crystal, symmetry, method, "calculated smallest direct band-gap energy Eg,dir [eV]"
orthorhombic rubidium potassium cobalt hydride (RbKCoH₅), "Pmmm, no. 47", HSE06, 3.07
Li2CdSe2, R3m, HSE06, 2.47